Calculated properties

At the BLYP level, the scheelite-type RbO4I (001) surface (d_slab = 12.9 Å) shows a conduction band minimum below the vacuum level of 4.7 eV.
At the optB88-vdW level, the (110) surface of Cs2SeCl6 (cesium hexachloroselenate) [Fm-3m] (d_slab = 10.9 Å) shows a conduction band minimum below the vacuum level of 3.9 eV.
According to HSE06, the ordered PbS0.5Se0.5 (110) surface [P4/nmm] (d_slab = 12.3 Å) has a conduction band minimum below the vacuum level of 2.9 eV.
According to r2SCAN, the SrCuInSe3 (001) surface [P21/m] (d_slab = 17.0 Å) has a conduction band minimum below the vacuum level of 4.5 eV.